Calculations on SrNiAuCd (space group R3m) (on the lattice of SrNiAuZn) with HSE12 yield a calculated band gap of 0.0 eV.

Calculations on Mg4SeTe3 (space group R3m) (-2.4% biaxial strain in the (0001) plane) with DSH yield a calculated band gap of 3.5 eV.

With PBE0, we obtain for B4PAs2Sb (space group Pmm2) a calculated band gap of 2.1 eV.

Calculations on Mg$_{3}$BN$_{3}$ (space group P4/mmm, #123) with HSE06 yield a calculated band gap of 1.3 eV.

Calculations on Ga$_{2}$CuAgO$_{4}$ (space group P-6m2, #187) (under 1.5 GPa pressure) with RS-DDH yield a calculated band gap of 2.0 eV.

With r2SCAN-L, we obtain for monoclinic PbPtO₄ (space group P2/m) (in the unit cell of SnPtO₄) a calculated band gap of 0.5 eV.

Calculations on Pd$_{2}$IrMg$_{6}$ (space group P-3m1, #164) with HSE06 yield a calculated band gap of 0.0 eV.

Calculations on MoSi (space group Cmcm) with revTPSS yield a calculated band gap of 0.0 eV.

Calculations on LaOsSi3 (space group I4mm) (-3% biaxial strain in the (001) plane) with PBEsol yield a calculated band gap of 0.0 eV.

Calculations on WY$_{6}$O$_{12}$ (space group R-3, #148) (+2.4% axial strain in the [0001] direction) with r2SCAN yield a calculated band gap of 3.5 eV.

Calculations on GaCsS$_{2}$ (space group I4/mcm, #140) with HSE06 yield a calculated band gap of 3.8 eV.

With HSE06, we obtain for Mg$_{2}$AsH (space group R-3m, #166) a calculated band gap of 2.5 eV.